Calculations on cleavage fracture along a (100) sheet of N_i defects in Cu in Fm-3m (3.92 N atoms/nm² (1 per 4 primitive surface cells), charge-neutral supercell, cleaved between atomic layers 1.79 Å apart) with DFT (r2SCAN) yield a cohesive stress at a rigid separation of 0.25 Å of 16.0 GPa, a cohesive stress at a rigid separation of 0.45 Å of 18.7 GPa, a cohesive stress at a rigid separation of 0.65 Å of 17.8 GPa, a cohesive stress at a rigid separation of 0.9 Å of 14.6 GPa, a cohesive stress at a rigid separation of 1.4 Å of 8.49 GPa and a cohesive stress at a rigid separation of 2.2 Å of 3.06 GPa.